Simulation summary

SevenNet-l3i5 (machine-learned potential) gives RbCuMnS$_2$ [I-4m2] (biaxial ε$_∥$ = -1%, (100) plane) a V/N of 21.8 Å3/atom.
RPBE gives Pb$_2$RuZrO$_6$ [I4/m] (lattice fixed to that of Pb$_2$RuTiO$_6$) an electronic density of states near the Fermi level (within about 0.2 eV) of 0.291 states/eV per atom, a spin polarization ratio near the Fermi energy of -70.35 % and a largest local spin magnetic moment μ$_{spin}$ of 1.301 Bohr magnetons.
LDA predicts that Sr$_2$ScTaO$_6$ [Pmm2] (remark: doubtful) has a ΔE$_f$ of -3.68 eV atom⁻¹.
Stillinger-Weber (force field) gives ordered Cd$_{0.5}$Hg$_{0.5}$Te [P3m1] (ε$_{biax}$ = +1.5% in the (0001) plane, all other strains zero) a ΔE vs. the undeformed cell of 4.627 meV/atom and a mean in-plane stress σ$_∥$ (positive = tensile) of 1.422 GPa.